First-principles data

Formula, Symmetry, System, Method, Remark, Result
triclinic HfZrO4, No. 2, "Si_i defect, chemically ordered alloy", HSE06 hybrid DFT, -, "shortest Si–O bond length, q = +4 1.69 Å; shortest Si–O bond length, q = +2 1.67 Å; shortest Si–O bond length, q = 0 1.78 Å"
α-BeO, -, Si_Be defect, r2SCAN meta-GGA, -, "shortest Si–O bond length, q = +2 1.63 Å; Δr(Si) from the lattice site, q = +2 0.02 Å; shortest Si–O bond length, q = 0 1.72 Å; Δr(Si) from the lattice site, q = 0 0.38 Å; shortest Si–O bond length, q = -2 1.84 Å; Δr(Si) from the lattice site, q = -2 0.52 Å"
bixbyite Dy2O3, -, Si_O defect, r2SCAN meta-GGA, this charge state isn't settled, "shortest Si–O bond length, q = +6 1.63 Å; Δr(Si) from the lattice site, q = +6 2.36 Å; shortest Si–O bond length, q = +5 1.63 Å; Δr(Si) from the lattice site, q = +5 2.41 Å; shortest Si–O bond length, q = +4 1.68 Å; Δr(Si) from the lattice site, q = +4 2.35 Å"